Calculated properties

We ran HSE06+D3 on As2Bi4S3 [P-3m1, trigonal] and found that its theoretical least direct gap is 0.95 eV, its theoretical band gap with spin-orbit coupling is 0.00 eV, its density is 7.99 g/cm³ and its energy above competing phases is 69 meV/atom.